| compound | symmetry | case | functional | remark | result |
|---|---|---|---|---|---|
| Pb3SnS4 | P-1 | neutral Pb-on-Sn antisite, 32-atom cell | DFT (PBEsol) | - | calculated gap between filled and empty levels 0.061 eV |
| MgScAu2 | Fm-3m | (110) surface, 7.0 Å film | DFT (r2SCAN) | - | surface energy 1.1 J/m² |
| K2HOBr | P2_1/m | (010) facet, 4.2 Å film | r2SCAN+D3(BJ)-ATM | - | surface energy 0.3 J/m² |
| La2BiFeO6 (lanthanum bismuth iron oxide) | R3 | - | DFT (r2SCAN) | doubtful: two programs disagree under PBEsol | calculated widest gap near the Fermi level 1.903 eV; calculated gap between filled and empty levels 1.903 eV |
| In3AlSb4 | C2 | neutral Sb vacancy (next to 1 Al and 3 In), 48-atom cell | DFT (LDA) | - | calculated gap between filled and empty levels 0.000 eV |
| In6Ga2NAs7 | P1 | - | DFT (PBEsol) | - | energy of mixing from Ga8NAs7 and In8NAs7 in the R3 structure 22.96 meV/atom |
| Ge3Si2C | I-4m2 | - | DFT (PBEsol) | - | density of states within about 0.4 eV of the Fermi level 0.087 states/eV per atom |
| MoN (molybdenum nitride) | P3m1 | Bi_Mo defect, 1 in 18 | GAM | - | density of states within about 0.4 eV of the Fermi level 0.570 states/eV per atom |